Calculated properties

## Si(100)-2×1 with the dangling bond of every dimer atom saturated by one H, etch step (*Si)2(*SiH)SiBr + HF(g) → (*Si)2SiBrF + *SiH2 (HF breaking the Si-Si dimer bond), simulation box with 1.18 nm² in-plane area
RPBE//r2SCAN+rVV10 results
remark: r2SCAN+rVV10 missed its lab check on barriers
activation barrier (from the adsorbed state): 1.81 eV
transition-state energy (relative to the separated reactants): 1.81 eV
reverse barrier: 2.34 eV

## amorphous Si3N4 with 4.3 NH2 and 4.3 NH per nm², reaction HfI4 → HfI3* + I*, 1.16 nm² cell
r2SCAN+rVV10 results
remark: this method missed its lab check on barriers; includes a surface proton's move; its edge-sharing tetrahedra may be unusually reactive; one patch of a glass that a learned potential made; the saddle may be that of another motion; the slab has a lower form
activation barrier (from the adsorbed state): 1.79 eV

## methylated a-SiO2 (SiOCH model) with 2.8 Si-CH3 and 1.4 OH per nm², reaction O-H* + MoCl5 → O-MoCl4* + HCl at a full inhibitor layer of bis(dimethylamino)dimethylsilane (bound by SiMe2(NMe2)2 + H* → SiC4H12N* + C2H7N; 0.7 per nm²), 1.45 nm² of surface per supercell
r2SCAN+rVV10 results
remark: not checked against measurements; its electronic state is in doubt; one patch of a glass that a learned potential made; the adsorbed precursor is ionized, so this holds only at about one per cell; the slab may have a lower form
activation barrier (from the adsorbed state): 2.39 eV